Calculated properties

With r2SCAN+rVV10, we obtain for Sn2HfSe5S [Cm] a mean electron effective mass of 0.84 m_e.

With DFT (LDA), we obtain for CdHgSe2 [P4/mmm] a density of states within about 0.4 eV of the Fermi level of 0.419 states/eV per atom.